Simulation summary

Calculations on orthorhombic Sc₂InYN₄ (Cmmm, no. 65) with SevenNet-0 (machine-learned potential) yield a G_VRH of 78.93 GPa and an isotropic Young's modulus in the Voigt–Reuss–Hill (VRH) scheme of 206.4 GPa. With GW (G₀W₀@PBE), we obtain for trigonal AlBN₂ (P3m1, no. 156) (+1% biaxial strain in the (0001) plane) a calculated VBM–CBM gap of 5.73 eV. With PET-OMAD-S (machine-learned potential), we obtain for rhombohedral ordered Cd₀.₂₅Hg₀.₂₅Zn₀.₅Te (R3m, no. 160) (remark: without LO-TO splitting) an ω_max(Γ) of 184 cm⁻¹. Calculations on orthorhombic ordered Zr₀.₅Ti₀.₅TaSi₂ (Pmmm, no. 47) (at 3 GPa) with DFT-PBEsol yield a mean density of states in a window of roughly ±0.2 eV centred on EF of 0.480 states/eV per atom. With DFT-r2SCAN, we obtain for monoclinic GaAlS₃ (Cc, no. 9) (+0.75% biaxial strain in the (001) plane) an a-axis length of 11.34 angstrom, a lattice constant b of 6.514 angstrom, a length of lattice vector c of 7.030 angstrom, a mass per unit volume of 2.893 g/cm3, a mean nearest-neighbour (NN) spacing of 2.232 angstrom and a shortest center-to-vertex distance in the Al coordination polyhedron of 2.185 angstrom. Calculations on orthorhombic AlVO₂Se₂ (Cmmm, no. 65) with TPSS (remark: doubtful: it includes the strain energy of another functional's geometry) yield a formation energy of -1.38 eV/atom. Calculations on rhombohedral ordered W₀.₇₅Mo₀.₂₅ (R-3m, no. 166) (+2.4% biaxial strain in the (11-20) plane) with DFT-r2SCAN yield a mean density of states in a window of roughly ±0.2 eV centred on EF of 0.442 states/eV per atom, a Fermi velocity averaged over the Fermi surface of 7.791 10⁵ m/s, a strain energy of 28.80 meV atom⁻¹ and a ⟨σ∥⟩ (tension positive) of 11.57 GPa. Calculations on CaCrO4 (I41/amd) (+0.75% biaxial strain in the (001) plane) with mBJ yield a calculated VBM–CBM gap of 2.95 eV.